BaKOF in #160 was studied in r²SCAN, where its effective mass of holes in the a–b plane equals 3.6 m_0. Within r2SCAN+rVV10 shifted to the HSE06 gap, Na2MgThTe4 in P2/m is found to have a calculated absorption onset energy minus bandgap of 0.54 eV, a direct absorption onset at α = 10 μm⁻¹ of 2.80 eV, a 589 nm absorption coefficient due to k-conserving transitions of 0.64 per μm and a limiting efficiency of a 0.5-micrometre-thick solar cell based on the direct absorption spectrum of 15.9 %. Within r²SCAN, MnAuSn in F-43m is found to have an imaginary dielectric function ε2 (interband only) at 0.5 eV of 14, an imaginary dielectric function ε2 (interband only) at 0.75 eV of 24, an imaginary dielectric function ε2 (interband only) at 1 eV of 19, an imaginary dielectric function ε2 (interband only) at 1.25 eV of 8.6, an imaginary dielectric function ε2 (interband only) at 1.5 eV of 5.7 and an imaginary dielectric function ε2 (interband only) at 2 eV of 9.3. Ni4La3P4 in #71 was studied in r²SCAN, where its mean energy of the filled phosphorus 3p states measured from the Fermi level equals -4.01 eV. Within r²SCAN, Zr4RhCu in I422 is found to have a volume-normalized absorption cross section of a small nanosphere in water (400–700 nm) of 15 μm²/μm³ and a volume-normalized absorption cross section of a small nanosphere in water (700–1350 nm) of 4.0 μm²/μm³. NbZr2C2 in #12 was studied in r²SCAN, where its spectral reflectance R(λ) at 450 nm equals 41 %, its spectral reflectance R(λ) at 550 nm equals 41 %, its spectral reflectance R(λ) at 633 nm equals 43 % and its spectral reflectance R(λ) at 650 nm equals 44 %. V2Cs5Cl12 in #2 was studied in r2SCAN+U+rVV10, where its net magnetization equals 0.16 μB/atom. EuYbPd2Pb4 in Amm2 was studied in r²SCAN, where its electron occupation of the 6p subshell per lead atom equals 2.5 and its mean energy of the filled lead 6p states measured from the Fermi level equals -2.65 eV. C7H11ClCuN2O in P-1 was studied in r2SCAN+rVV10, where its hole effective mass mh* at 18° from the b* axis equals 20 m_0. Within r2SCAN+rVV10, the 121Sb Mössbauer spectrum of Ba2Pd3ZnSb4 in P-4m2 is found to have a site-averaged isomer shift δIS (rel. to InSb) of 0.18 mm/s. Fe2Zn in P-3m1 was studied in r²SCAN, where its volume equals 12.1 Å³/atom. Zr2BBi in #194 was studied in r²SCAN, where its colour parameter L* equals 79, its colour parameter a* equals -1, its CIELAB yellow-blue coordinate b* equals 8 and its chroma C* equals 8. RbHgSbSe3 in P21/c was studied in r2SCAN+rVV10, where its B0 equals 19 GPa. Within r²SCAN, Mg6Pt5Zn in P2/m is found to have a density of states at the Fermi level of 0.27 per eV per atom. Within r2SCAN+rVV10, La6Ge2PTe3 in C2/m is found to have a resistivity × MFP, worst axis of 58.3 ×10⁻¹⁶ Ω m². PdMgLa4 in #216 was studied in r²SCAN, where its nearest-neighbour bond length d(La–Pd) equals 2.99 Å, its minimum Mg–Mg interatomic distance equals 3.21 Å and its nearest-neighbour bond length d(La–Mg) equals 3.54 Å. InCu4Hf in #216 was studied in r²SCAN (remark: metallic, and in good metals electrons carry most of the heat), where its bulk/shear modulus ratio equals 3.12, its speed of longitudinal sound waves equals 4.44 km s⁻¹, its shear wave velocity equals 2.10 km s⁻¹, its mean sound velocity vm equals 2.37 km s⁻¹, its ΘD equals 290 K and its minimal lattice thermal conductivity (k_min) equals 0.81 W/(m K). Within r²SCAN, KNiAu3C6N6 in #149 is found to have a net magnetization of 0.12 μB/atom. Within r²SCAN, Cu4Ca2GeSb3 in #115 is found to have a volume-normalized absorption cross section of a small nanosphere in water (400–700 nm) of 14 μm²/μm³ and a volume-normalized absorption cross section of a small nanosphere in water (700–1350 nm) of 6.8 μm²/μm³. SnIn5La6 in #65 was studied in r²SCAN, where its rigidity modulus equals 14.0 GPa, its modulus of elasticity equals 38.4 GPa, its Poisson's ratio (μ) equals 0.37, its crystallographic density Dx equals 6.83 g/cm^3, its bulk modulus equals 50.9 GPa and its universal anisotropy index A^U equals 9.8. Within r2SCAN+rVV10, AgCs2ICl6 in #139 is found to have an electron band mass of 0.13 m_0. Sn3Ca in #99 was studied in r²SCAN, where its hyperbolic bandwidth equals 0.00 eV and its average interband dielectric loss factor ε″ over the 800–2500 nm band equals 101. InMgYGe2 in #156 was studied in r²SCAN, where its volume-normalized absorption cross section of a small nanosphere in water (400–700 nm) equals 9.6 μm²/μm³ and its volume-normalized absorption cross section of a small nanosphere in water (700–1350 nm) equals 2.8 μm²/μm³. Within r²SCAN, InPtTh in #189 is found to have a rigidity modulus of 47.9 GPa, a modulus of elasticity of 127 GPa, a Poisson's ratio (μ) of 0.33, a crystallographic density Dx of 12.9 g/cm^3, a bulk modulus of 122 GPa and a universal anisotropy index A^U of 0.37. KCuPO4·H2O in #14 was studied in r²SCAN, where its density of states effective mass for electrons equals 8.7 m_0, its conduction-band effective DOS at room temperature equals 6.5e+20 per cm³, its ΔE to next CB (same spin) equals 0.00 eV, its mh* equals 18 m_0, its effective hole mass for density of states calculations equals 15 m_0 and its 300 K effective density of valence-band states NV equals 1.4e+21 per cm³. Na2K4TeO6 in #14 was studied in r2SCAN with spin–orbit coupling, where its SOC-induced valence-band spin splitting equals 0.00 meV, its valence-band spin-splitting constant equals 0.00 eV Å, its conduction-band spin splitting equals 0.00 meV and its conduction-band spin-splitting coefficient α equals 0.00 eV Å. TiH2P2O8 in #14 was studied in r2SCAN with spin–orbit coupling, where its SOC-induced valence-band spin splitting equals 0.00 meV, its valence-band spin-splitting constant equals 0.00 eV Å, its conduction-band spin splitting equals 0.00 meV and its conduction-band spin-splitting coefficient α equals 0.00 eV Å. K2Pd(OH)6 in R-3 was studied in r²SCAN, where its B0 equals 39 GPa. Within r2SCAN+rVV10, RhTlCsCl6 in #149 is found to have a calculated bandgap of 0.32 eV. Sr2Ni3Zn2 in C2/m was studied in r²SCAN, where its formation energy per atom equals -0.12 eV/atom. IrRhY2B2N2 in #115 was studied in r²SCAN, where its formation energy per atom equals -1.30 eV/atom. BiZn2Pd8 in #12 was studied in r²SCAN, where its optical dielectric constant (real part, 633 nm) equals -8.0 and its imaginary part of the relative permittivity at 633 nm equals 19.